Simulation summary

compound & symmetry & system & functional & remark & result \\
\hline
baddeleyite-type HfO2 & - & oxygen-site vacancy paired with a lanthanum-on-hafnium substitution, on the O site with 3 Hf neighbours at a mean 2.08 Å, net spin 0 μB at charge +1 and 1 μB at charge 0 & HISS & this method missed its lab check & (+1/0) charge transition level above the VBM 4.57 eV; (+1/0) charge transition level below the CBM 2.01 eV \\
Si(100)-(2×1), with one H on each dimer atom & - & etch step (*Ge)2(*GeH)SiH + H2O2(g) → (*Ge)(*GeH)SiH(OH) + *Ge(OH) (H2O2 breaking the Si-Ge back bond; Ge in place of three of the site's Si neighbours), 1.18 nm² cell & r²SCAN+rVV10 & not checked against measurements & E_ads before reaction (negative = bound) -0.30 eV; E(product) − E(separated reactants) -3.74 eV \\
α-quartz SiO2 & - & nitrogen-on-oxygen substitution, charge 0, spin 1/2, about C1 symmetry, nucleus: Si with 3 O at 1.61 to 1.62 Å and 1 N at 1.70 Å, 1.7 Å from the atom with the most spin, mean of 2 alike & r²SCAN on HSE06 geometries & - & Voronoi spin population of the atom 0.005 electrons \\
InGaZnO4 (amorphous, quench rate = 270 K/ps) & - & O atom (bonded to 2 In and 1 Ga at 1.85 to 2.14 Å) (the higher in coupling of 2 such), defect-free, quenched sample 5 & r²SCAN with semicore states & such values missed their lab check; a learned potential made the glass & ¹⁷O QCC (C_Q) 5.22 MHz \\
adsorbed cyclo-CH2CH2CH2CHCHCH on the (110) surface of molybdenum & - & - & optB88-vdW//rev-vdW-DF2 & the same calculation in rev-vdW-DF2 missed its lab check & energy of formation from CH4(g) and H2(g) 3.77 eV \\
electron-impact cracking of BCl(NH2)2 gas to BCl(NH2)⁺ + NH2 + 2e⁻ & - & - & CCSD(T)//ωB97X-D3(BJ) & not checked against measurements & thermochemical threshold at 0 K 12.33 eV \\
AlAs & #216 & antiphase domain boundary on (110), after sliding sideways from the ideal structure, with 2×10²⁰ free electrons per cm³ & LDA on r²SCAN geometries & not checked against measurements & planar fault energy 881 mJ/m² \\
gas-phase reaction Al(iPr-amd)Cl2 → AlCl2 + iPr-amd & - & iPr-amd: N,N'-diisopropylacetamidinate & r²SCAN+rVV10//PBE0-D3(BJ) & not checked against measurements & ΔHr(T = 298 K) 503.7 kJ/mol \\
amorphous RuO2 film on Ru(0001) bearing 3.8 OH/nm² (model of the native oxide on Ru) & - & RuO4 adsorbed, 1.57 nm² cell, gas at 10 Pa & transition-state theory on r²SCAN+rVV10 & not checked against measurements; a structure isn't fully relaxed; includes a rearrangement of the surface; its electronic state is in doubt; one patch of a glass that a learned potential made & base-10 logarithm of the equilibrium fractional coverage of the intact adsorbate at 250 °C, without reactions 0.0 \\
polar dissociation of an isolated WClBr molecule to WCl⁺ and Br⁻ by electron impact & - & - & ωB97M-V//ωB97X-D3(BJ) & not checked against measurements; a ground state's spin is unsure & thermochemical threshold at 0 K 8.53 eV \\